Calculated properties

We ran HSE on VTi2SiC4 in P3m1 (-1.5% uniaxial strain along [11-20], other dimensions held) and found that its density of states within about 0.2 eV of the Fermi energy is 0.200 states/eV per atom, its E_strain is 2.882 meV per atom and its longitudinal stress in uniaxial tension (+) or compression (−) is -5.271 GPa.
When MoPt2 in Immm (+0.8% biaxial strain in the (100) plane) is calculated with OFR2, the density of states within about 0.2 eV of the Fermi energy is 0.627 states/eV per atom, the average band velocity magnitude at E_F is 5.189 10⁵ m/s, the E_strain is 3.255 meV per atom and the average of the two in-plane principal stresses (tension taken as positive) is 4.455 GPa.